Benchmark for IrBi2 (P21/c)

Band gap
- calculated, r²SCAN+SOC: 0.00 eV
- calculated, revTPSS: 0.00 eV
- calculated, DFT (PBEsol): 0.00 eV
- calculated, DFT (PBE): 0.00 eV
- calculated, revPBE: 0.00 eV
- calculated, WC: 0.00 eV
- calculated, DFT-LDA: 0.00 eV
- calculated, r2SCAN meta-GGA: 0.00 eV
- calculated, r²SCAN+rVV10: 0.00 eV
- experiment: 0 eV (monoclinic, a metal, no gap)